Compound, Symmetry, Theory, Result
Ba2TaN3, C2/c, HSE, "computed smallest direct band-gap energy Eg,dir 3.01 eV; computed band-gap energy (incl. SOC) 2.99 eV"
Cu16Cd7PtSi8Te8S24 (221), Cm, r²SCAN, surface formation energy 0.43 J/m2